SrYb2O3 (P-3m1) was studied in r2SCANh, where its formation energy per atom equals -3.07 eV per atom. Within r2SCAN, CaBeGe (P4/nmm) is found to have a formation energy per atom of -0.45 eV per atom. CeFe8Al4 (I4/mmm) was studied in r2SCAN, where its formation energy per atom equals -0.20 eV per atom. MgInBr₃ (Pm3̄m, no. 221) was studied in r2SCAN+rVV10, where its formation energy per atom equals -1.25 eV per atom. Within r2SCAN, ordered Zr₀.₅Ti₀.₅ (P6/mmm, no. 191) is found to have a formation energy per atom of 0.05 eV per atom. Within r2SCAN, KSrTiNbO₆ (R3m, no. 160) is found to have a formation energy per atom of -3.10 eV per atom. V₂F₉ (P1, no. 1) was studied in r2SCAN+U, where its formation energy per atom equals -2.85 eV per atom. ZrTiAsH (P4/nmm, no. 129) was studied in r2SCAN, where its formation energy per atom equals -0.83 eV per atom. Within r2SCAN+U, Li₂MnGeO₄ (Pmn2₁, no. 31) is found to have a formation energy per atom of -2.18 eV per atom. LiMg7Sn4 (P-43m) was studied in PBE, where its formation energy per atom equals -0.20 eV per atom. Within PBE, PrRu₂Si₂ (I4/mmm, no. 139) is found to have a formation energy per atom of -0.85 eV per atom. Mg₅Ir₂Pt (P4/mmm, no. 123) was studied in r2SCAN, where its formation energy per atom equals -0.45 eV per atom. ZrRu₂Zn (Fm3̄m, no. 225) was studied in r2SCAN, where its formation energy per atom equals -0.32 eV per atom. Within r2SCAN, Mn₃Fe₂Se₆ (P3̄m1, no. 164) is found to have a formation energy per atom of -0.65 eV per atom. Within r2SCAN, ordered Cs₀.₅K₀.₅GeI₃ (Fm3̄m, no. 225) (spin-unpolarized) is found to have a formation energy per atom of -0.86 eV per atom. Bi₂InO₄I (P4/mmm, no. 123) was studied in r2SCAN, where its formation energy per atom equals -1.36 eV per atom. Co₄N (Cmcm, no. 63) was studied in PBE, where its formation energy per atom equals 0.17 eV per atom. Within r2SCANh, Mg₄N₂Se (R3̄m, no. 166) is found to have a formation energy per atom of -0.91 eV per atom. Within r2SCAN, Mn4As3O (Pm) is found to have a formation energy per atom of -0.68 eV per atom. CePtSn (Pnma, no. 62) was studied in r2SCAN, where its formation energy per atom equals -1.12 eV per atom. Within PBE, AgCrSe₂ (R3m, no. 160) is found to have a formation energy per atom of -0.36 eV per atom. Sc₃Ir₁₀Ga₇ (C2/m, no. 12) was studied in r2SCAN, where its formation energy per atom equals -0.69 eV per atom. cubic perovskite RbYbF₃ was studied in PBE, where its formation energy per atom equals -3.27 eV per atom. Within r2SCAN, MnFeScTe₃ (P6̄c2, no. 188) is found to have a formation energy per atom of -0.62 eV per atom.